{"formula": "cubic Ti6AuPd", "sg": "#200", "xc": "SCAN+rVV10", "formation energy from the elements [eV per atom]": -0.52}
{"formula": "orthorhombic Ti4Ru3Cu", "sg": "#47", "xc": "r²SCAN", "formation energy from the elements [eV per atom]": -0.63}
{"formula": "monoclinic NaAgF2", "sg": "#11", "xc": "HSE", "remark": "doubtful: it includes the strain energy of another functional's geometry", "formation energy from the elements [eV per atom]": -1.94}
{"formula": "KCa2InCl6", "sg": "R3", "xc": "LAK", "remark": "doubtful: it includes the strain energy of another functional's geometry", "formation energy from the elements [eV per atom]": -2.39}
{"formula": "Ta2WMoC2", "sg": "Pm", "xc": "LDA", "remark": "doubtful: it includes the strain energy of another functional's geometry", "formation energy from the elements [eV per atom]": -0.38}
{"formula": "triclinic BaLaZnNbO6", "sg": "#1", "xc": "GGA-PBEsol", "formation energy from the elements [eV per atom]": -2.80}
{"formula": "hexagonal La3Rh2In3", "sg": "#189", "xc": "TM", "formation energy from the elements [eV per atom]": -0.61}
{"formula": "orthorhombic HgZn4Se4Te", "sg": "#44", "xc": "LDA", "formation energy from the elements [eV per atom]": -0.52}
{"formula": "trigonal strontium phosphide (Sr3P2)", "sg": "#164", "experiment": "Sr3P2 (phase not stated): formation enthalpy -152 kcal/mol (298 K)", "xc": "vdW-DF3-opt2", "formation energy from the elements [eV per atom]": -1.12}
{"formula": "tetragonal Ga2Se2Te", "sg": "#109", "xc": "PET-OMAD-S (machine-learned potential)", "formation energy from the elements [eV per atom]": -0.47}
{"formula": "monoclinic Y2Cu3In", "sg": "#8", "xc": "r²SCAN", "formation energy from the elements [eV per atom]": -0.33}
{"formula": "trigonal WReS3Se", "sg": "#156", "xc": "HSE06+D3(BJ)", "formation energy from the elements [eV per atom]": -0.65}